formula	symmetry	system	method	result	experimental value
InGeTe3	R-3, no. 148	-	DFT (LDA)	calculated smallest direct gap 0.510 eV	-
Ga4AlBAs6	P3m1	-2% biaxial strain in the (11-20) plane	DFT-r2SCAN	calculated smallest direct gap 0.181 eV	-
CdO	P3m1, no. 156	-	DFT-HSE06	calculated smallest direct gap 1.058 eV; median energy of the optical transitions 4.626 eV	CdO (rock salt, Fm-3m): smallest direct gap = 2.3 eV
BaCaAl4Se4Te4	C222, no. 21	[010] axis strained uniaxially by +1.5%	HSEsol	calculated smallest direct gap 3.254 eV	-